| formula | system | theory | remark | result |
|---|---|---|---|---|
| 4H-silicon carbide | complex of Cl replacing C and vanadium replacing Si, 4H, q = +2, S = 1, kk configuration (quasi-cubic C and Si sites), C3v symmetry | DD-PBE0 on HSE06 geometries | - | summed spin population Σρ(C) 0.10 electrons; summed spin population Σρ(Cl) 0.04 electrons; summed spin population Σρ(Si) 0.13 electrons; summed spin population Σρ(V) 1.73 electrons |
| diamond (carbon) | Mg–O defect pair (MgC–OC), q = 0, S = 1, approx. Cs point group | r2SCAN on HSE06 geometries | the ground state is unsure | summed spin population Σρ(C) 1.84 electrons; summed spin population Σρ(Mg) 0.07 electrons; summed spin population Σρ(O) 0.10 electrons |